According to MS-B86bl, Pt_Zn^0 in HfPtRhZn (I-4m2, #119) (32-atom simulation cell, with respect to the elemental phases) (remark: doubtful: it includes the strain energy of another functional's geometry) has a formation energy E_f of -0.2 eV.